* AgCu₂Al in No. 59, (100) surface plane, 4.3 Å film: r²SCAN density of states within about 0.2 eV of the Fermi level 0.458 states/eV per atom
* Y₃PdZn₃Si₂ in No. 189, (101̄0) surface plane, 11.7 Å film: HLE17 density of states within about 0.2 eV of the Fermi level 0.541 states/eV per atom
* Sc₃PdO in No. 63, (110) surface plane, 12.7 Å film: HSE06 density of states within about 0.2 eV of the Fermi level 0.546 states/eV per atom
* ZrPdSn in No. 62, (010) surface plane, 4.5 Å film: HSE06 density of states within about 0.2 eV of the Fermi level 0.571 states/eV per atom
* HfZrAsP in No. 160, (112̄0) surface plane, 5.5 Å film: r²SCAN density of states within about 0.2 eV of the Fermi level 0.450 states/eV per atom
* ZrTa₂Al₄ in No. 139, (101) surface plane, 4.2 Å film: mTASK density of states within about 0.2 eV of the Fermi level 0.692 states/eV per atom
* TiAgAl₂ in No. 99, (110) surface plane, 10.5 Å film: HSE06 density of states within about 0.2 eV of the Fermi level 0.422 states/eV per atom
* TaNb₄Si₃ in No. 140, (101) surface plane, 9.0 Å film: r2SCAN+SOC density of states within about 0.2 eV of the Fermi level 0.559 states/eV per atom